First-principles data

Crystal; Space group; Case; Theory; Remark; Result
4H-silicon carbide; -; C–C defect pair (Cᵢ–Cᵢ), 4H polytype, charge +1, Cs symmetry, atom: the other of the defect's two C, with 2 C and 2 Si as neighbours; r2SCAN; -; "single-atom spring constant k_max along the stiffest direction with all other atoms clamped 61.6 eV/Å²; on-site IFC (intermediate axis, other atoms fixed) 46.9 eV/Å²; on-site force constant along the softest direction (all other atoms fixed) 8.40 eV/Å²"
ZnO:Ti (P6₃mc) with [Ti] = 5.9×10²⁰ cm⁻³ (1.39% of Zn sites); -; periodic dopants in the neutral charge state, lattice vectors of the r2SCAN-relaxed undoped host, spin-orbit effects omitted; LAK on r²SCAN geometries; the same calculation in HSE06 missed its lab check; computed doping-induced band gap change between the host-like band edges -0.002 eV
monoclinic hafnium oxide; P2₁/c; Zr–O defect pair (Zr_Hf–Oᵢ), charge +1, spin 1/2, about C1 symmetry, nucleus: Hf with 8 O at 2.06 to 2.58 Å, 2.58 Å from the atom with the most spin; HSE06; this charge is never the stable one; "N↑ − N↓ in the atom's Voronoi cell -0.004 electrons; atomic d spin population ρd (PAW sphere) -0.003 electrons"
slab model of the tetragonal HfO₂ (101) surface (P42/nmc, free-standing, 6 cation layers); -; indexed on a 3.6 × 3.6 × 5.2 Å cell, with 2 H2O taken up on each face, doped with 1 Al for Hf and 1 interstitial H per 45 Å² cell, dopants in the outermost cation layer at the face with the lower vacuum level before doping; r²SCAN+rVV10; "not checked against measurements; the doped film is only metastable"; "mean effective co-ordination number of aluminum 4.9; average bond length around aluminum 1.861 Å; average net Bader charge per Al atom 2.51 e; distance between the closest pair of Al and H atoms 2.41 Å; average change in host bond vectors far from the dopant sites 0.15 Å"
alpha-quartz silica; P3₂21; P–Sn defect pair (P_Si–Sn_Si), charge 0, spin 1/2, about C1 symmetry, nucleus: O with 2 Si at 1.61 to 1.62 Å, 3.33 Å from the atom with the most spin; DD-PBE0 on HSE06 geometries; -; "isotropic ¹⁷O HFCC -18.1 MHz; anisotropic ¹⁷O hyperfine coupling constant b (A∥ = a + 2b) -1.99 MHz; e²qQ/h for ¹⁷O -5.54 MHz; N↑ − N↓ in the atom's Voronoi cell 0.036 electrons"
amorphous In-Ga oxide (In:Ga = 1:5); -; "O atom (of a hydroxyl; neighbours Ga at 1.87 Å (which has 4 O), Ga at 1.99 Å (5 O); H at 0.969 Å; 0.97 Å from the defect) at interstitial H (charge +1; as a hydroxyl; nearest metals Ga at 2.4 Å, Ga at 2.5 Å, Ga at 2.6 Å, Ga at 3.0 Å and Ga at 3.4 Å)"; r²SCAN with a full core hole; "such values missed their lab check; a learned potential made the glass"; "oxygen K-edge absorption threshold shift ΔE relative to the same atom in the absence of the defect 1.44 eV; O K-edge absorption centroid shift relative to the same atom without the defect 0.65 eV"
interstitial N₂ molecule in amorphous In-Ga-Zn oxide (In:Ga:Zn = 2:1:2); -; q = 0, uncoordinated N₂ molecule, no metal bonded to either N; r2SCAN; a learned potential made the glass; "r(N–N) 1.096 Å; highest harmonic vibrational frequency of the defect atoms (host fixed) 2368 1/cm; average net Bader charge on that N -0.04 e"
a single Ir adatom at a B step (with a triangular microfacet), with Ti in every second site of its edge, of Ir(111); -; -; transition-state theory on r²SCAN+rVV10; "this method missed its lab check on barriers; the adatom is metastable, as it's lower once it enters or rearranges the surface; the added element's arrangement is assumed"; "k_terrace per path for hopping (T = 25 °C) 840000 s⁻¹; k_terrace per path for hopping (T = 100 °C) 1.7e+07 s⁻¹"
zinc blende GaN co-doped with 16.7% Ca and 16.7% Sn on the cation sites; -; zero pressure, one Ga₃₂Ca₈Sn₈N₄₈ SQS; r²SCAN+rVV10; -; cell volume normalised by the number of cation sites 25.69 Å^3
TiO₂(110) (rutile, clean surface); -; "Si atom (in Cl3Si; bonded to 3 Cl, and to Ti of the surface) of the adsorbed product of the step Si2Cl6 → SiCl3* + SiCl3* (SiCl3 = trichlorosilyl), coverage 0.87 × 10¹⁴ cm⁻²"; r²SCAN on r²SCAN+rVV10 geometries; the product may have lower forms; "ground-state Bader charge of Si 1.75 e; Q_Bader of Si (final state, incl. core-hole charge) 1.39 e; core-hole-induced increase in the adsorbate's Bader electron count (overestimates CT) 0.38"
non-crystalline In-Ga oxide of metal composition In:Ga = 3:1; -; "In atom (bonded to 6 O; 3.14 Å from the defect) at interstitial H (charge -1; as H on metal; nearest metals In at 1.8 Å, In at 1.9 Å, Ga at 2.8 Å, In at 3.1 Å and In at 3.4 Å)"; r2SCAN; "such values missed their lab check, which had only other elements; a learned potential made the glass; usually not the lowest form at this charge"; "¹¹⁵In C_Q -122 MHz; EFG asymmetry parameter η 0.73"
O monovacancy near the interface of Al₂O₃-capped, In-terminated InAs(001); -; 0.2 Å into the InAs from interface 2, the lower cation-terminated (001) face of InAs against Al2O3, at a site bonded to 1 Al + 2 In, Fermi level at the VBM of InAs, against O2 molecules; HISS; "one site in one model; not checked against measurements"; formation energy (q = 0) 3.14 eV
zincite (zinc oxide); -; B incorporated on the O sublattice (B_O); r2SCAN; -; boron Bader net charge at a total defect charge of +5 2.41 e
gaseous SiHCl3; -; name: trichlorosilane (TCS); binary-encounter-Bethe (BEB) theory on G0W0 levels//ωB97X-D3(BJ); not checked against measurements; "200 eV total electron ionisation (EI) cross-section 9.49 Å²; 500 eV total electron ionisation (EI) cross-section 5.39 Å²; 1000 eV total electron ionisation (EI) cross-section 3.22 Å²"
diamond cubic silicon; -; Ga–Mn defect pair (Ga_Si–Mnᵢ), charge +1, spin 5/2, about C3v symmetry, nucleus: Mn with 1 Ga at 2.47 Å and 9 Si at 2.52 to 2.82 Å, part of the defect and with the most spin; HSE06; not checked against measurements; "e²Qq/h (⁵⁵Mn) -11.7 MHz; EFG asymmetry parameter η 0.00"
gas-phase dissociative electron attachment e⁻ + Nb(NtBu)Br → Nb(NtBu)⁻ + Br; -; -; CCSD(T)//ωB97X-D3(BJ); "not checked against measurements; some of this molecule's thresholds have a large triples correction; spin-contaminated"; thermochemical threshold at 0 K 3.07 eV
the gas-phase reaction Hf(CH3O)(MeCp)2(CH3) + SiH(NH2)3 → HfH(MeCp)2(CH3) + Si(NH2)3(OCH3); -; "second reactant: a molecular model of a hydride on nitride; surface modeled: silicon nitride"; ωB97X-D3(BJ); -; "length of the newly formed Hf–H bond in the first product 1.86 Å; Hf-H Mayer BO (bond formed, product 1) 0.96; Hf Hirshfeld charge (first product) 0.47 e; newly formed Si–O bond distance in product 2 1.65 Å; MBO(Si–O) for the new bond in the second product 1.14; q(Si) (Hirshfeld, second product) 0.49 e"
pre-reaction complex of the gas-phase protolysis W(NH₂)₂Cl₄ + NH₃ → W(NH₂)₃Cl₃ + HCl; -; multiplicity: singlet; ωB97X-D3(BJ); -; "entropy change from the isolated reactants at 298 K and 1 bar -151.5 J/(mol K); net charge of the first reactant fragment from Hirshfeld population analysis -0.23 e"
β-Si3N4; P63/m; Hf on Si's site next to O on N's site, charge 0, spin 1/2, on the N site with 3 Si at a mean 1.73 Å, about Cs symmetry, nucleus: Si with 4 N at 1.66 to 1.76 Å, 3.05 Å from the atom with the most spin, mean of 2 alike; HSE06; this charge is never the stable one; "N↑ − N↓ in the atom's Voronoi cell 0.014 electrons; net s-electron spin within the atom's projector augmented-wave sphere 0.006 electrons; Np↑ − Np↓ in the atom's PAW sphere 0.008 electrons; atomic d spin population ρd (PAW sphere) 0.001 electrons"
non-crystalline In-Ga oxide of metal composition In:Ga = 1:1; -; "O atom (bonded to 1 In and 2 Ga; 3.89 Å from the defect) at interstitial H (charge +1; as a hydroxyl; nearest metals Ga at 2.5 Å, In at 2.6 Å, In at 2.9 Å, Ga at 3.1 Å and Ga at 3.2 Å)"; r2SCAN; "not checked against measurements; a learned potential made the glass; without the cell's charged background, about 0.2 eV higher per unit of positive charge; with the core hole its sign may differ"; "initial-state O 1s binding energy relative to the average for oxygen in the defect-free film 0.42 eV; initial-state O 1s core-level binding energy shift relative to the same atom in the defect-free structure 0.18 eV"
CF₃/monoclinic ZrO₂(-111) adsorption system, bare surface; -; intact molecule, surface coverage 0.75 nm^-2; ωB97M-V//r²SCAN+rVV10; "not checked against measurements; at best metastable, as a reacted form is lower in r2SCAN+rVV10"; Ead (negative values indicate attraction to the surface) -1.55 eV
I* on Si-terminated NbSi₂(10-12) with CH₃* preadsorbed at a coverage of 7.8 nm⁻²; -; periodic surface cell of 1.53 square nanometres; optB88-vdW//rev-vdW-DF2; "the same calculation in rev-vdW-DF2 missed its lab check on clean surfaces; the surface itself rearranges; may include a further rebuilding of the surface"; "adsorption energy, with more negative values meaning stronger binding -2.71 eV; adsorption energy difference from the bare surface (positive if weaker) 0.06 eV"
gaseous FeCpH; -; name: (cyclopentadienyl)hydridoiron; binary-encounter-Bethe (BEB) theory on Hartree-Fock orbitals with an ωB97M-V threshold; not checked against measurements; 10 eV total electron ionisation (EI) cross-section 0.346 Å²
clean α-Al₂O₃(0001) surface; -; "C atom (bonded to 3 H and C; C-C 1.54 Å) of intact adsorbed Ta(NtBu)(NEt2)3, coverage 0.73 × 10¹⁴ cm⁻²"; PBEsol ΔSCF on r²SCAN+rVV10 geometries; "its lab check passed, but had no case like this; partly dissociated, with a bond stretched by over 18%"; EB(C 1s) (adsorbate-free surface E_vac = 0, calibrated to one experimental line) 290.43 eV